| compound | space group | case | method | remark | result |
|---|---|---|---|---|---|
| the gas-phase dissociative ionization e⁻ + CClBrI2 → CClI2⁺ + Br + 2 e⁻ | - | - | PBE0-D3(BJ)//ωB97X-D3(BJ) | - | minimum energy thermochemically required for the reaction at 0 K 9.75 eV |
| Σ67 (337)[1-10] symmetric tilt grain boundary in rock-salt ZrN | - | - | PBEsol + Landauer transport | the same calculation in r2SCAN missed its lab check on pure metals' clean boundaries; a lower structure may exist | Sharvin-corrected specific resistance 2.00 fΩ m²; average probability of electron reflection 69.3 %; Landauer conductance per unit area 0.3461 ×10¹⁵ S/m² |
| antipolar Pbca phase of HfO₂ with 6.25% of the cations replaced by La, another 6.25% by Sc and 3.12% of the O atoms removed for charge compensation | - | no applied stress, one SQS realization with cell contents Hf₂₈La₂Sc₂O₆₂ | DFT-r2SCAN | not checked against measurements | relative energy with respect to the ferroelectric Pca2_1 phase -10.9 meV per formula unit |
| zinc-blende InP | F-43m | vacancy on P's site, charge +1, no free-carrier scattering, 1e20 defects/cm³ | r2SCAN + T-matrix and Boltzmann transport | this method missed its lab check on dopants that give free carriers; the defect's scattering is probably a little low; a lower structure may have been missed; this charge state may not be the stable one | phonon thermal conductivity k_ph at room temperature for a Casimir length of 20 nm 3.26 W/m·K; phonon thermal conductivity k_ph at room temperature for a Casimir length of 100 nm 5.57 W/m·K; phonon thermal conductivity k_ph at room temperature for a Casimir length of 1000 nm 8.00 W/m·K |
| ReCl⁺ formation from gas-phase ReCl₂ (e⁻ + ReCl₂ → ReCl⁺ + Cl + 2e⁻) | - | - | PBE0-D3(BJ)//ωB97X-D3(BJ) | not checked against measurements | minimum energy thermochemically required for the reaction at 0 K 12.38 eV |
| Ge(110) surface with all other surface sites capped by H | - | reaction SnH4(g) → SnH3* + H* (dissociative adsorption) at two bonded surface atoms (bare Ge and bare Ge), 1.36 nm² surface cell | transition-state theory on HSE06-D3(BJ)//r2SCAN+rVV10 with a ωB97M-V cluster correction | r2SCAN+rVV10 missed its lab check on barriers | log10 r (r in s⁻¹ per free site), from the gas phase at 1 Torr and 300 °C 2.5; log10 r (r in s⁻¹ per free site), from the gas phase at 1 Torr and 400 °C 2.5; log10 r (r in s⁻¹ per free site), from the gas phase at 1 Torr and 500 °C 2.5; base-10 logarithm of the rate constant (s⁻¹) at 300 °C, with the adsorbed state as the initial state 8.2; base-10 logarithm of the rate constant (s⁻¹) at 400 °C, with the adsorbed state as the initial state 8.8; base-10 logarithm of the rate constant (s⁻¹) at 500 °C, with the adsorbed state as the initial state 9.2 |
| F₂ on clean C54-TiSi₂(001) | - | coverage 0.64 per nm², reacted: split into 2 × F (on Ti), 1 F-F bond opened | rev-vdW-DF2 | the thin slab distorts; the surface is metastable, as it has a lower form | minimum F-Ti distance between adsorbate F and surface Ti 1.81 Å |
| bare Cu(111) | - | reaction Hf(NEtMe)4 → Hf(NEtMe)3* + NEtMe* (Hf(NEtMe)4 = tetrakis(ethylmethylamido)hafnium) at a full inhibitor layer of 3-hexyne (bound by hexyne → C6H9* + ½ H2; 2.7 per nm²), 1.48 nm² cell, gas at 10 Pa | transition-state theory on r2SCAN+rVV10 | not checked against measurements; an unconfirmed saddle; the product can fall back, so it assumes a further step that takes 1 s; with estimated vibrations | common logarithm of the net per-site reaction rate in s⁻¹ at 150 °C, competition from other reactions ignored -30.6; common logarithm of the net per-site reaction rate in s⁻¹ at 250 °C, competition from other reactions ignored -27.4; common logarithm of the net per-site reaction rate in s⁻¹ at 350 °C, competition from other reactions ignored -25.6 |
| In-Ga-Zn oxide (amorphous, 2:1:1 metal atomic ratio) | - | O atom (neighbours Ga at 2.03 Å (which has 5 O), In at 2.03 Å (4 O), In at 2.14 Å (5 O), In at 2.39 Å (7 O); 2.75 Å from the defect) at an O vacancy (charge +2; the missing O was bonded to 3 In and 1 Zn; nearest metals In at 2.4 Å, Zn at 2.5 Å, In at 2.6 Å, In at 2.6 Å and In at 3.4 Å), broadening = 1 eV, energy calibrated to expt. ZnO peak | LAK with a full core hole on r2SCAN geometries | such values missed their lab check; a learned potential made the glass | O K-edge absorption onset at a cross section of 0.25 Mb 531.10 eV; center of gravity of the O K-edge absorption from 528 to 548 eV 538.78 eV; E_peak (O K-edge XAS, peak 1 of 3) 532.3 eV; position of the 2nd of 3 oxygen K-edge absorption peaks 535.3 eV; energy of the 3rd of 3 peaks in the O K-edge XAS spectrum 540.4 eV |
| H-covered Si(001)-2×1, strained by +1.5% in its plane | - | reaction SiH4(g) + H* → SiH3* + H2(g) (exchange with a surface group; the molecule's Si atom gives one of its own H atoms to the leaving group, and takes the surface's) at a surface Si atom, 2.44 nm² cell | r2SCAN+rVV10 | not checked against measurements | activation energy from the adsorbed state 2.41 eV; relative energy of the transition state (zero = separated reactants) 2.21 eV; reverse barrier from the adsorbed products 2.39 eV; ΔE‡_overall, largest rise from any state to a subsequent one, desorption step included 2.41 eV |
| amorphous HfO₂ surface with an OH density of 6.7 nm⁻² | - | reaction O-H* + Hf(NO3)4 → O-Hf(NO3)3* + HNO3, surface cell area 1.19 nm², p = 10 Pa | transition-state theory on ωB97M-V//r2SCAN+rVV10 | r2SCAN+rVV10 missed its lab check on sticking probabilities; a lower, reacted state exists; one patch of a glass that a learned potential made | common logarithm of the net per-site reaction rate in s⁻¹ at 150 °C, competition from other reactions ignored 1.9; common logarithm of the net per-site reaction rate in s⁻¹ at 250 °C, competition from other reactions ignored 3.7; common logarithm of the net per-site reaction rate in s⁻¹ at 350 °C, competition from other reactions ignored 4.0; common logarithm of the net per-site reaction rate in s⁻¹ at 450 °C, competition from other reactions ignored 4.0 |
| SrNi₃Ge₂ | P6₃/mmc | - | DFT-PBEsol | not checked against measurements | electron-phonon coupling parameter 0.282; λ_tr (∥ a) 0.291; λ_tr along the c axis 0.304; logarithmic average phonon frequency ω_log 12.2 meV |
| single N-for-O substitution in an amorphous oxide with cation composition In:Ga:Zn = 4:1:1 | - | in place of an O atom that was bonded to four In atoms at 2.05, 2.18, 2.26 and 2.46 Å | HSE06 (relaxed in HSE06) | a learned potential made the glass; not checked against measurements, and a related check on crystals missed; one site in one model | energy change on filling the oxygen vacancy from ½N₂ (charge 0 before and -1 after, Fermi level at the conduction band edge, negative if favourable) 1.20 eV; energy change on filling the oxygen vacancy from ½N₂ (charge +2 before and -1 after, Fermi level at the conduction band edge, negative if favourable) 2.08 eV |
| aqueous cleavage of the In-O bond of In(OH)2(H2O)-OGa(OH)2(H2O) (a cluster model of an oxide of In, Ga, Zn or Sn, such as IGZO or ITO) by HF2⁻ | - | 3 additional explicit water molecules, 1 M etchant, pathway in which the metal first binds the incoming group | r2SCAN-D4/SMD//B3LYP-D4 | this method missed its lab check; includes the metal's uptake of water; the metal may hold too few waters; forms with a further bridge, which can be much lower, were left out | ΔG(separated reactants → reactant complex) at 25 °C -67.8 kJ/mol; free energy of activation for step 1 (In-O bond rupture with In-F bond formation) relative to the separate reactants at 25 °C -40.9 kJ/mol; free energy of intermediate 1 (bond not yet cleaved, new ligand other than water bound to the metal) at 25 °C with respect to the separated reactants -82.8 kJ/mol; free energy of the second transition state (formation of the In–F bond) relative to the isolated reactants at 25 °C -48.8 kJ/mol; G_rel of intermediate 2 after coordination of a new non-water ligand to the metal and before bond cleavage (25 °C, reference: separated reactants) -87.6 kJ/mol; ΔG(TS3, In–O cleavage) vs. separated reactants at 25 °C -47.5 kJ/mol |
| sphalerite-structure AlN:Er (41.7 at.% of cations) | - | no applied stress, one SQS realization with cell contents Al₂₈Er₂₀N₄₈ | HSE06 on r2SCAN+rVV10 geometries | not checked against measurements | energy relative to the wurtzite phase 104.3 meV per formula unit |
| S substituting for Ru at the coincidence interface of RuAl(110) with Ti(0001) | - | one solute atom per 1.26 nm², matched at 10:18 surface cells, rotated by 5.3°, Ti strained by -2.2% and -4.2% | DFT-PBEsol | the same calculation in r2SCAN missed its lab check; an idealized interface, with no sites tried inside the Ti; the conductor would break within itself first | Rice-Wang change in work of separation per solute atom, solute on the Ti fracture surface (negative if embrittling) -3.05 eV |
| diamond-structure Ge (Fd-3m) in which Ga replaces 0.781% of the atoms (N_Ga = 3.4×10²⁰ cm⁻³) | - | regularly spaced neutral dopants, constrained to the pristine r2SCAN cell, no SO coupling, CBM assigned to the L point | TASK on r2SCAN geometries | not checked against measurements | hole Fermi energy E_v − E_F of the undoped host at equal hole density in the rigid-band approximation 0.235 eV; N(E_F) of the undoped host with rigid bands at the same hole concentration 2.3e+21 per eV per cm³ |
| H₂S on AlN(0001) where there are three F to every four outermost Al atoms | - | adsorbed as the whole molecule, 1.00 per square nanometre | ωB97M-V//r2SCAN+rVV10 | not checked against measurements; the slab has an unscreened polarization field; a bond of the surface opens | adsorption energy, negative when adsorption is favourable -1.63 eV |
| gas-phase dissociative ionization e⁻ + SnMe3(NC4H8) → SnMe2(NC4H8)⁺ + CH3 + 2 e⁻ | - | ligand: pyrrolidino | PBE0-D3(BJ)//ωB97X-D3(BJ) | not checked against measurements | minimum energy thermochemically required for the reaction at 0 K 8.61 eV |
| clean Pd(111) slab | - | etch step CHF3(g) → CHF2 (on 1 Pd) + F (on 3 Pd) (CHF3 breaking its C-F bond), 1.05 nm² surface cell | transition-state theory on r2SCAN+rVV10 | not checked against measurements; r2SCAN+rVV10's magnetism here may be an artefact | log10 r (r in s⁻¹ per free site) from the gas phase at 1 Torr, 25 °C -22.9; log10 r (r in s⁻¹ per free site) from the gas phase at 1 Torr, 250 °C -11.8; log10 r (r in s⁻¹ per free site) from the gas phase at 1 Torr, 600 °C -5.7; base-10 logarithm of the forward rate constant in s⁻¹ at 25 °C, with the adsorbed state as the initial state -17.6; base-10 logarithm of the forward rate constant in s⁻¹ at 250 °C, with the adsorbed state as the initial state -4.7; base-10 logarithm of the forward rate constant in s⁻¹ at 600 °C, with the adsorbed state as the initial state 2.3 |
| gaseous Mo(EtCp)(CO)(NO) | - | name: carbonyl(ethylcyclopentadienyl)(nitrosyl)molybdenum | ωB97M-V//ωB97X-D3(BJ) | - | Mo(4d) character of the hole left by vertical ionisation 70 %; C(2p) character of the hole left by vertical ionisation 17 %; O(2p) character of the hole left by vertical ionisation 9 %; √⟨r²⟩ of the orbital emptied upon vertical ionization 1.7 Å |
| Cl on O's site in amorphous In-Ga-Zn oxide (In:Ga:Zn = 4:2:3) | - | at an O site originally bonded to In at 2.05 Å, In at 2.10 Å, In at 2.11 Å | DD-PBE0 | a learned potential made the glass; not checked against measurements; one site in one model | energy change on filling the oxygen vacancy from ½Cl₂ (charge 0 before and +1 after, Fermi level at the conduction band edge, negative if favourable) -1.01 eV; energy change on filling the oxygen vacancy from ½Cl₂ (charge +2 before and +1 after, Fermi level at the conduction band edge, negative if favourable) -2.20 eV |
| gaseous Pt(MeCp)Me3⁻ | - | doublet, rearranged, anion of: trimethyl(methylcyclopentadienyl)platinum | ωB97X-D3(BJ) | - | q_Hirshfeld(Pt) 0.36 e; integrated spin density on the Pt atom (Hirshfeld partitioning) 0.56 |
| InGaZnO₄ in the amorphous phase | - | O atom (of a hydroxyl; neighbours Zn at 2.00 Å (which has 4 O), Zn at 2.03 Å (4 O), Zn at 2.04 Å (4 O); H at 0.978 Å; 0.98 Å from the defect) at interstitial H (charge +1; as a hydroxyl; nearest metals Zn at 2.3 Å, Zn at 2.6 Å, Zn at 2.6 Å, Zn at 2.7 Å and Ga at 2.8 Å) | HSE06 on r2SCAN geometries | such values missed their lab check; a learned potential made the glass | ¹⁷O quadrupolar coupling constant C_Q -5.08 MHz; asymmetry η_Q of the quadrupole coupling tensor 0.33 |
| diamond (C) | - | hydrogen interstitial, Δμ_i = 0 for all elements, relative to the elemental phases | r2SCAN with HSE06 band edges | not checked against measurements | defect formation energy at mid-gap 4.95 eV; preferred defect charge q with the electron chemical potential at mid-gap 0.00 e |
| organosilicate glass (SiCOH) with one methyl group to each Si (modelled as Si22C22O33H66) | - | reaction Si-O + NH3 → Si-NH2 + H-O of one molecule with one Si-O bond, at one 1.65 Å bond picked for a low transition state and for a low product, with the attacked Si bonded to 3 O and 1 C, and the leaving O to 2 Si at an angle of 128° to the bond, before the molecule comes | r2SCAN+rVV10 | the glass is a bond-switching model | net atomic charge on the attacked Si (Bader) 3.14 e; leaving O Bader charge -1.64 e |
| Rh | Fm3̄m | randomly distributed B interstitials, 2.9 defects per 100 lattice sites, static lattice, directionally averaged | r2SCAN + Kubo-Greenwood on PBEsol geometries | not checked against measurements | residual (zero-temperature) resistivity 4.6 μΩ-cm; ρ_res/c (c = defect concentration) 1.6 μΩ cm per % of sites |
| Ni(NO)(ads) → Ni(ads) + NO(ads) on NiSi(111) with mixed Ni/Si termination | - | - | harmonic transition-state theory on RPBE//rev-vdW-DF2 | the surface itself rearranges | log10(k_f/s⁻¹) at 200 °C 0.7; log10(k_f/s⁻¹) at 300 °C 2.5; log10(k_f/s⁻¹) at 400 °C 3.8; log₁₀(k_−1/s⁻¹), reverse step, per site with θ = 1 for each reacting adsorbate, T = 300 °C 2.4 |
| interstitial O in amorphous In-Ga-Zn-O with an In:Ga:Zn atomic ratio of 3:1:1 | - | site hosting a peroxide (O₂²⁻) unit at defect charge 0, one O lying 2.19 and 2.25 Å from two In, the other 2.05 Å from Zn and 2.23 Å from In, electron chemical potential at the CBM, ½O₂ reference state | DD-PBE0 | a learned potential made the glass; not checked against measurements, and a related check on crystals missed; one site in one model | E_f (q = 0) 0.87 eV |
| bixbyite In2O3 | Ia-3 | Fe on In's site, charge 0, spin 5/2, on the In site with 6 O at a mean 2.19 Å, about C2 symmetry, nucleus: O with 3 In at 2.12 to 2.19 Å and 1 Fe at 2.16 Å, 2.16 Å from the atom with the most spin, mean of 2 alike | PBEsol on HSE06 geometries | - | isotropic ¹⁷O hyperfine constant A_iso -6.66 MHz; ¹⁷O anisotropic hfi parameter (A∥ − a)/2 -3.19 MHz; electric quadrupole interaction constant eQV_zz/h of O-17 1.23 MHz; spin density integrated over the atom's Voronoi cell 0.100 electrons |
| amorphous Si₂N₂O surface model with NH₂, OH and NH groups at respective areal densities of 1.7, 3.4 and 3.4 nm⁻² | - | reaction PH3 → PH2* + H* (with the H going to the surface's N or O, opening one of the surface's Si-N bonds), 1.18 nm² supercell | ωB97M-V//r2SCAN+rVV10 | not checked against measurements; its edge-sharing tetrahedra may be unusually reactive; one patch of a glass that a learned potential made; the slab has a lower form | energy of the adsorbed products relative to the separated reactants 0.21 eV |
| argon–titanium neutral-atom pair in isolation | - | lowest-energy spin-unrestricted solution found | scalar-relativistic CCSD(T) | unlike r2SCAN's | N↑ − N↓ at 1.1 Å separation 2; N↑ − N↓ at 1.8 Å separation 2; N↑ − N↓ at 2 Å separation 2; N↑ − N↓ at 2.2 Å separation 2; N↑ − N↓ at 2.4 Å separation 2; N↑ − N↓ at 2.6 Å separation 2 |